Simulation summary

* trigonal ordered In₀.₇₅Ga₀.₂₅N [No. 156]: GGA-PBE volume 15.0 Å³ per atom
* monoclinic SnC₂O₆ [No. 5]: SevenNet-0 (machine-learned potential) (remark: without LO-TO splitting) highest zone-center phonon 1092 cm⁻¹
* rhombohedral CoPt₂NiSi₂ [No. 160], under an applied pressure of 5 GPa: GGA-PBEsol density of states within about 0.2 eV of the Fermi level 0.319 states/eV per atom
* trigonal WVS₂Te₂ [No. 156], constrained to the WMoS₂Te₂ lattice: r2SCAN+rVV10 computed band gap 0.00 eV
* trigonal CSi₅ [No. 156]: r²SCAN bulk modulus 109 GPa
* SnSi7C8 [P3m1]: GGA-PBE electron effective mass 0.38 electron masses
* monoclinic ordered PbSe₀.₄Te₀.₆ [No. 12]: LDA (remark: doubtful: the gap is so narrow that the bands may be inverted) hole mass (harmonic mean over directions) 0.073 m_e
* tetragonal Ti₅AlI₂ [No. 139], uniaxial [001] strain of -3%: LDA energy relative to the unstrained cell 3.208 meV/atom, uniaxial stress, positive in tension -1.707 GPa
* orthorhombic ZrNbAg₂ [No. 38]: r²SCAN computed band gap 0.00 eV
* cubic Rb₂WI₆ [No. 225]: GGA-PBEsol density of states within about 0.2 eV of the Fermi level 1.003 states/eV per atom, shear modulus (Hill average) 6.33 GPa, Young's modulus (Hill average) 16.48 GPa, elastic constant C11 18.78 GPa, elastic constant C12 11.30 GPa, elastic constant C44 9.01 GPa
* trigonal InGa₂P₂As [No. 156]: GGA-PBEsol shear modulus (Hill average) 39.84 GPa, Young's modulus (Hill average) 100.8 GPa, elastic constant C11 128.5 GPa, elastic constant C12 42.87 GPa, elastic constant C13 38.07 GPa
* rhombohedral ZnTlGaO₄ [No. 160]: PET-OMAD-S (machine-learned potential) volume 12.3 Å³ per atom
* PtPdNi2Ge4 [Pm], +1.5% biaxial strain in the (001) plane: GGA-PBEsol volume 14.8 Å³ per atom
* monoclinic Pt₃Co₅Si₈ [No. 8]: PET-OMat-S (machine-learned potential) (remark: without LO-TO splitting) highest zone-center phonon 427 cm⁻¹
* zinc-blende gallium(III) antimonide: PET-OMAD-S+D3(BJ) (machine-learned potential) volume 27.5 Å³ per atom
* monoclinic ordered GeS₁.₂₅Te₀.₇₅ [No. 8]: GGA-PBEsol mean distance from the Ge site to its 6 nearest neighbours 2.608 Å